{"compound": "O vacancy near the interface of HfO2/SiO2 on the (110) surface of Si", "system": "0.3 Å into the amorphous SiO2 from interface 2, the first interface of SiO2 with HfO2, at a site bonded to 1 Hf + 1 Si, Fermi level at the VBM of Si, against O2 molecules", "method": "r²SCAN", "remark": "one site in one model; includes a wider rearrangement of the stack; not converged with the cell's size; not checked against measurements", "formation energy of the +2 charge state [eV]": 3.79}
{"compound": "C", "space_group": "Fd-3m", "system": "Ge on C's site next to O on C's site, charge -2, Cs symmetry", "method": "HSE06 at r²SCAN's lattice", "O–C bond length at the defect [Å]": 1.255}
{"compound": "antipolar orthorhombic (Pbca) Hf0.5Zr0.5O2 with Si on 6.25% of the cation sites and Ce on 6.25% of the cation sites", "system": "stress-free, one quasi-random Hf14Zr14Si2Ce2O64 cell", "method": "GGA-PBEsol", "remark": "not checked against measurements", "energy relative to the polar o-phase (Pca2_1) [meV per formula unit]": 16.5}
{"compound": "rhombohedral LAO", "system": "point defect H_i, q = -1, point group C_i", "method": "HSE06 at r²SCAN's lattice", "mean bond length d_H–La from the defect H to its 2 nearest La atoms (80-atom host supercell, 1×1×1 k-mesh) [Å]": 1.939}